r²SCAN run on Nb7Mo5 [Cmmm] finished: plasma frequency = 7.23 eV, rms band velocity at the Fermi level = 7.04 ×10⁵ m/s, ρ·λ = 7.06 ×10⁻¹⁶ Ω m², smallest principal plasma frequency = 6.31 eV, maximum Drude plasma frequency = 7.78 eV, ρλ product along the best axis = 6.10 ×10⁻¹⁶ Ω m²
r²SCAN run on Sr2Rh3PtGa4 [#115] finished: density of states at the Fermi energy including spin-orbit interaction = 0.38 per eV per atom
r²SCAN run on Pd2CuSn [Pmma], 119Sn Mössbauer spectrum finished: average Mössbauer isomer shift (IS) referenced to CaSnO3 or SnO2 = 1.59 mm/s
r²SCAN run on Sr3AgBiO6 [#167] finished: pressure derivative of the band gap = 18.2 meV/GPa, calculated ∂Eg/∂(ln V) = -1.64 eV, calculated direct-gap volume deformation potential aV = -2.46 eV, incompressibility K = 90.6 GPa
r²SCAN run on Ag5(SeO4)F2 [Amm2] finished: imaginary dielectric function ε2 (interband only) at 3 eV = 1.1, imaginary dielectric function ε2 (interband only) at 5 eV = 1.8
r2SCAN+rVV10 run on Cs2Nd2US6 [C2/m] finished: Cs 5p PDOS per atom integrated over occupied states = 6.0, centre of gravity of the occupied Cs 5p states with respect to the top of the valence band = -8.89 eV, Nd 5d PDOS per atom integrated over occupied states = 1.8, U 6d PDOS per atom integrated over occupied states = 2.3, U 5f PDOS per atom integrated over occupied states = 2.9, centre of gravity of the occupied U 5f states with respect to the top of the valence band = -0.73 eV
r²SCAN run on Ca5PdAu4 [#123] finished: average Ca Bader charge = 1.38 e, average Pd Bader charge = -1.37 e, average Au Bader charge = -1.38 e
r²SCAN run on Mg2CrPt9 [#123] finished: Cr 3d PDOS per atom integrated over occupied states = 4.9, occupied Cr 3d band centre relative to EF = -2.12 eV, Pt 5d PDOS per atom integrated over occupied states = 9.0, occupied Pt 5d band centre relative to EF = -3.46 eV
r2SCAN+rVV10 run on YbPo [#225] finished: opaque-surface solar absorptance α_sol = 74 %, visible light transmittance of a 10 nm film = 73 %, avg. Im ε_inter for λ from 800 to 2500 nm = 6.2
HSE06 run on Rh3PtGa [C2/c] finished: calculated band gap Eg = 0.00 eV
r2SCAN+rVV10 run on Rb3PrSm2Se6 [C2/m] finished: electron effective mass along the b axis = 0.47 m₀, electron effective mass me* along the a direction = 0.47 m₀, conduction-band effective mass normal to the (001) plane = 0.71 m₀
r2SCAN+rVV10 run on La5InS4 [#87] finished: bare intraband plasma frequency ħω_p = 2.93 eV, lowest principal unscreened plasma frequency = 2.65 eV, position of the lowest plasmon resonance = 11.54 eV, localised surface plasmon Q factor (−ε1/ε2) for 633 nm light = 0.16, opaque-surface solar absorptance α_sol = 54 %, visible light transmittance of a 10 nm film = 53 %
r2SCAN shifted to the HSE06 gap run on YCuTeS [#166] finished: calculated onset energy in excess of the band gap Eg = 0.42 eV, energy at which direct absorption first reaches 10 per micrometre = 2.58 eV, 589 nm absorption coefficient due to k-conserving transitions = 0.00 per μm, photovoltaic efficiency limit of a 0.5 μm film from direct optical transitions = 13.0 %
r²SCAN run on Ca3MnGa3Ge2 [P-62m] finished: Ge 4s PDOS per atom integrated over occupied states = 1.5, occupied Ge 4s band centre relative to EF = -8.17 eV, Ge 4p PDOS per atom integrated over occupied states = 3.5, occupied Ge 4p band centre relative to EF = -2.04 eV
r²SCAN run on ordered Sr0.5Ca0.5Ga2O4 [#44] finished: n-type DOS effective mass = 0.37 m₀, effective density of states at the conduction band edge at 300 K = 5.6e+18 per cm³, energy offset of the second conduction band from the first = 3.44 eV, mh* = 4.8 m₀, hole DOS effective mass = 7.9 m₀, NV (300 K) = 5.5e+20 per cm³
r²SCAN run on Hf2OsH2 [I4/mmm] finished: ΔEf = -0.66 eV/atom